compound, symmetry, case, method, remark, result
PtCu₃, "Pm3̄m, #221", uniaxial strain ε = +3% along [110], HSE, doubtful, mean Fermi speed 8.369 10⁵ m/s
Sc2OsPd, P4/mmm, -, GGA-PBEsol, doubtful, mean Fermi speed 4.986 10⁵ m/s
AlTaNi₂, "P4/mmm, #123", -, LDA (VWN), doubtful, mean Fermi speed 4.585 10⁵ m/s
TaNbC₂, "P6̄m2, #187", -, DFT-LDA, doubtful, mean Fermi speed 4.477 10⁵ m/s
HfTiRuFe, "P4mm, #99", -, TM, doubtful, mean Fermi speed 3.311 10⁵ m/s
body-centered cubic metallic rhodium, -, -, GGA-PBEsol, -, mean Fermi speed 3.415 10⁵ m/s; spin polarization near the Fermi level -28.94 %; total energy with respect to the face-centered cubic phase 383.9 meV per atom
AgCu, P4/mmm, "+2% uniaxial strain along [100], other dimensions held", BEEF-vdW, doubtful, mean Fermi speed 11.68 10⁵ m/s
Ni3Fe, I4/mmm, -, r²SCAN, -, mean Fermi speed 2.829 10⁵ m/s; spin polarization near the Fermi level -67.59 %; G_H 98.52 GPa; E_Hill 255.5 GPa; c11 286.1 GPa; c12 172.2 GPa
WRhNi₂, "I4/mmm, #139", "(100) biaxial strain, ε = -1%", GGA-PBEsol, -, mean Fermi speed 3.262 10⁵ m/s; E_strain 2.581 meV per atom; mean in-plane stress σ_∥ (positive = tensile) -3.438 GPa
TiRh3, Pm-3m, -, HSE12s, -, mean Fermi speed 6.072 10⁵ m/s
NbAu₂, "P6/mmm, #191", "(0001) biaxial strain, ε = +2%", rMS-RPBEl, doubtful, mean Fermi speed 5.757 10⁵ m/s
HfAuCuIn, "F4̄3m, #216", fixed HfPdCuIn cell, vdW-DF3-opt2, doubtful, mean Fermi speed 7.105 10⁵ m/s
Ti₃Sn, "Pm3̄m, #221", +1.12% [110]/[001] shear strain, GGA-PBEsol, doubtful, mean Fermi speed 1.913 10⁵ m/s
titanium diselenide (TiSe₂), "R3̄m, #166", "(0001) biaxial strain, ε = +1.6%", r²SCAN+D3(BJ), -, mean Fermi speed 3.055 10⁵ m/s; E_strain 4.614 meV per atom; mean in-plane stress σ_∥ (positive = tensile) 2.145 GPa
S, Pm-3m, at 1.5 GPa, rSCAN, doubtful, mean Fermi speed 15.44 10⁵ m/s
CaAl2Sb, P4/mmm, on the lattice of CaIn2Sb, HSE, doubtful, mean Fermi speed 7.137 10⁵ m/s